Sn<sub>4</sub>VTe<sub>10</sub> (P-3m1); r²SCAN+D3(BJ) (remark: doubtful: it relaxed to a cell whose proportions differ from the given one's by over 8%); magnetic moment per atom 0.11 Bohr magnetons per atom
CoFeCrYC (Pmmm), (001) in-plane biaxial strain of -4.5%, no out-of-plane cell relaxation; DFT-PBEsol; magnetic moment per atom 0.27 Bohr magnetons per atom
SnCuSb (I4mm); DFT (LDA) (remark: doubtful: it includes the strain energy of another functional's geometry); heat of formation 0.20 eV per atom
Sn<sub>2</sub>Fe<sub>5</sub>Si (Cmmm); DFT-PBEsol (remark: not the ground state); mean atomic volume 12.5 Å³/atom
NiIrHf (Cmcm); SevenNet-0 (machine-learned potential); softest optical mode frequency at q = 0 (negative if unstable) 49.60 cm⁻¹
Sc<sub>5</sub>GeTe<sub>4</sub> (I4/m); OFR2; electronic DOS in a window of about ±0.2 eV centered on the Fermi energy 0.641 states/eV per atom
CoRhTiGe (R3m), (0001) in-plane biaxial strain of +1.6%; PBEsol+DMFT; largest screened d-shell local moment in the paramagnetic phase 1.011 μ_B; instantaneous d-shell moment (maximum over sites) 1.575 μ_B
BiSbOS<sub>2</sub> (Cmc2<sub>1</sub>); DFT-HSE06; calculated band gap 1.52 eV